DFT results

Crystal	Symmetry	System	Functional	Remark	Result
ferroelectric orthorhombic hafnia	-	Ti incorporated on the Hf sublattice (TiHf), total spin moment of 1 μB in the +1 charge state and 0 μB in the 0 charge state	r2SCAN	the same atoms are lower as another defect; one charge would lose its carrier to a band; from an extrapolated curve; such barriers missed their lab check, and real ones can be far lower	classical hole capture barrier at charge 0 from the configuration coordinate diagram 0.29 eV; Marcus hole-capture barrier, q = 0 0.30 eV
beta-silicon nitride	P63/m	Pd incorporated on the Si sublattice (PdSi), total spin moment of 1 μB in the -3 charge state and 0 μB in the -4 charge state	DD-r²SCAN	an unsure charge correction; such barriers missed their lab check, and real ones can be far lower	classical barrier for electron capture at charge state -3 (configuration-coordinate diagram) 0.01 eV; Marcus barrier for electron capture in charge state -3 0.02 eV